DFT results

Calculations on an In atom (bonded to 4 O; to 5 O without the defect; 2.54 Å from the defect) at an O vacancy holding one H (charge +1; as H on metal; the missing O was bonded to 4 In; nearest metals In at 2.2 Å, In at 2.3 Å, In at 2.5 Å, In at 2.5 Å and Ga at 3.5 Å) in amorphous InGaZnO₄ with a low mass density of 5.53 g cm⁻³ with LAK on r²SCAN geometries (remark: such values missed their lab check, which had only other elements; a learned potential made the glass) yield a quadrupole coupling C_Q of ¹¹⁵In of 284 MHz.